First-principles data

RS-DDH predicts that TlNbOBr4 (C2) has a calculated lowest direct bandgap of 2.471 eV. PBEsol predicts that ordered Ga0.75Al0.25P0.75Sb0.25 (Amm2) has a calculated lowest direct bandgap of 0.430 eV. HSE06 predicts that KMgP (P4/nmm) has a calculated lowest direct bandgap of 2.579 eV. LDA predicts that ordered Cs0.5Rb1.5S (P-4m2) has a calculated lowest direct bandgap of 1.872 eV. HISS predicts that fergusonite LuTaO4 (C2/c) (-1.5% uniaxial strain along [001], other dimensions held) has a calculated lowest direct bandgap of 6.703 eV. LDA predicts that CsLiTiF6 (P312) has a calculated lowest direct bandgap of 4.865 eV. HSE06 predicts that MgCd2S2Se (Imm2) has a calculated lowest direct bandgap of 2.393 eV. r2SCAN50 gives Ba2Ag5LaSe5S (Cm) (+0.5% biaxial strain in the (010) plane) a calculated lowest direct bandgap of 4.588 eV. HSE06 gives CsBaAs (P4/nmm) (on the lattice of CsBaP) a calculated lowest direct bandgap of 1.500 eV. r2SCAN gives BaMgAg2V2O8 (P-3) a calculated lowest direct bandgap of 3.265 eV. rVV10 gives ScInSb2S6 (R3m) (+3% biaxial strain in the (0001) plane, other dimensions held) a calculated lowest direct bandgap of 0.659 eV. HSE06 predicts that delafossite LaCuO2 (R-3m) (+2.4% biaxial strain in the (0001) plane) has a calculated lowest direct bandgap of 3.847 eV and a strain-induced change in total energy of 11.26 meV atom⁻¹.